aqueous oxidation of the Si-H bond in SiH3-H by H2O2 with HCl, one-step oxidation mechanism, with 3 additional explicit waters, etchant as a preformed complex at 1 M
functional: ωB97M-V/SMD//B3LYP-D4
remark: this method missed its lab check
Gibbs free energy barrier at 25 °C (largest rise from the reactants or any preceding minimum): 147.7 kJ/mol
log10 of the per-bond transition state theory rate in s⁻¹ at 25 °C with 1 M preformed etchant complex: -13.1

the aqueous cleavage of the Si-O bond of Si(OH)3-OSi(OSiH3)3 (a cluster model of SiO2) by water (helped by H3PO4), 3 further explicit waters, etchant at 1 mol/L, an alternative to the lowest path found, associative path
functional: PBE0-D3(BJ)/SMD//B3LYP-D4
remark: this method missed its lab check
Gibbs free energy barrier at 25 °C (largest rise from the reactants or any preceding minimum): 65.6 kJ/mol

Zn-O bond cleavage in Zn(OH)(H2O)2-OSn(OH)3 (a cluster model for In, Ga, Zn or Sn oxides such as IGZO or ITO) by OH⁻ in aqueous solution, hydrolytic pathway, 1 M etchant, 3 added explicit waters
functional: r²SCAN-D4/SMD//B3LYP-D4
remark: this method missed its lab check; the metal has fewer neighbors than in many solids, so may react far more easily than its film; the metal may hold too few waters; ωB97M-V's barriers on metals are below measured ones; forms with a further bridge, which can be much lower, were left out
Gibbs free energy barrier at 25 °C (largest rise from the reactants or any preceding minimum): 39.0 kJ/mol
log10(k_Eyring/s⁻¹) per bond at 25 °C with 1 mol/L etchant: 6.0

water attack on cluster-modeled InN (In(NH2)2(NH3)-NHIn(NH2)2(NH3)) with In-N bond rupture in aqueous solution, hydrolysis pathway, in pure water, 3 extra water molecules treated explicitly
functional: PBE0-D3(BJ)/SMD//B3LYP-D4
remark: this method missed its lab check; the metal has fewer neighbors than in many solids, so may react far more easily than its film; the metal may hold too few waters; ωB97M-V's barriers on metals are below measured ones; forms with a further bridge, which can be much lower, were left out
Gibbs free energy barrier at 25 °C (largest rise from the reactants or any preceding minimum): 40.2 kJ/mol
log10 k (Eyring, per bond, k in s⁻¹, 25 °C, pure water): 5.8

aqueous H2O2 oxidation of Si–H in SiH2(SiH3)-H with HCl present, a cluster model of Si, one-step oxidation mechanism, with 3 additional explicit waters, etchant as a preformed complex at 1 M
functional: LC-ωPBE-D3(BJ)/SMD//B3LYP-D4
remark: this method missed its lab check
Gibbs free energy barrier at 25 °C (largest rise from the reactants or any preceding minimum): 166.5 kJ/mol
log10 of the per-bond transition state theory rate in s⁻¹ at 25 °C with 1 M preformed etchant complex: -16.4

Si–Si bond cleavage in SiF3-Si(GeH3)3 (SiGe cluster model) by H2O in aqueous solution, alternative associative route rather than the lowest found, in neat water with 3 additional explicit waters
functional: ωB97M-V/SMD//B3LYP-D4
remark: this method missed its lab check
Gibbs free energy barrier at 25 °C (largest rise from the reactants or any preceding minimum): 78.1 kJ/mol

aqueous-phase V–O bond scission by HF + H3O⁺ in the V2O5 model cluster VO(OH)2-OVO(OH)2, with 3 extra waters treated explicitly, 1 mol L⁻¹ preassembled etchant, metal first coordinates the incoming group
functional: ωB97M-V/C-PCM//B3LYP-D4
remark: this method missed its lab check; the metal has fewer neighbors than in many solids, so may react far more easily than its film; the metal may hold too few waters; ωB97M-V's barriers on metals are below measured ones; forms with a further bridge, which can be much lower, were left out
Gibbs free energy barrier at 25 °C (largest rise from the reactants or any preceding minimum): 50.0 kJ/mol
log10 of the per-bond transition state theory rate in s⁻¹ at 25 °C with 1 M preformed etchant complex: 4.0

Ge–Si bond cleavage in GeH2(SiH3)-SiH3 (a cluster model of SiGe) by HF2⁻ in aqueous solution, no added explicit waters, c(etchant) = 1 mol dm⁻³, adduct-free direct pathway
functional: LC-ωPBE-D3(BJ)/SMD//B3LYP-D4
remark: this method missed its lab check; with so few waters the barrier may be far off; ωB97M-V's barriers for Ge and SiGe are far above those from measured etch rates
Gibbs free energy barrier at 25 °C (largest rise from the reactants or any preceding minimum): 154.5 kJ/mol
log10(k_Eyring/s⁻¹) per bond at 25 °C with 1 mol/L etchant: -14.3